With r2SCAN on r2SCAN+rVV10 geometries, we obtain for a substrate-free cubic CeO2 film (Fm-3m fluorite phase, (100) orientation, 6 cation layers) (with 2 H2O taken up on each face per 29 Å² cell) (remark: not checked against measurements) an energy relative to the bulk cubic (fluorite, Fm-3m) phase and free H2O at 0 K of -13.9 meV per cation.